Computed values

We ran r2SCAN+rVV10 on CaRhB (P4/nmm) and found that its electrons per atom (filled shells, Rh 4d) is 8.3, its band centre from the Fermi level (filled shells, Rh 4d) is -3.73 eV, its electrons per atom (filled shells, B 2p) is 2.6 and its band centre from the Fermi level (filled shells, B 2p) is -3.60 eV.
When PtSe2Br2 (C2/m) is calculated with HSE06 hybrid DFT, the theoretical least direct gap is 1.49 eV, the theoretical band gap with spin-orbit coupling is 1.38 eV and the theoretical least direct gap with spin-orbit coupling is 1.48 eV.
When Ti2PdAl3 (P63/mmc) is calculated with r2SCAN meta-GGA, the reflectance (450 nm) is 43 %, the reflectance (550 nm) is 54 %, the reflectance (633 nm) is 57 % and the reflectance (650 nm) is 56 %.
We ran r2SCAN meta-GGA on MgAgAu4 (C2/m) and found that its resistivity times mean free path along worst axis is 11.3 ×10⁻¹⁶ Ω m².
We ran r2SCAN meta-GGA on MgRh2Ga2 (P4/mbm) and found that its permittivity at 633 nm (ε1) is -3.5 and its permittivity at 633 nm (ε2) is 15.
When RhSF (P21/c) is calculated with HSE06 hybrid DFT, the theoretical least direct gap is 1.80 eV and the theoretical band gap with spin-orbit coupling is 1.58 eV.
When Rb2NaCrBr6 (Fm-3m) is calculated with r2SCAN+U+rVV10, the mean Bader basin volume (Rb) is 29.7 Å³, the mean Bader basin volume (Na) is 8.8 Å³, the mean Bader basin volume (Cr) is 10.0 Å³ and the mean Bader basin volume (Br) is 37.4 Å³.
We ran r2SCAN meta-GGA on ZrMn10Si2 (P21) and found that its resistivity times mean free path along worst axis is 54.2 ×10⁻¹⁶ Ω m² and its spin polarisation of current is -18 %.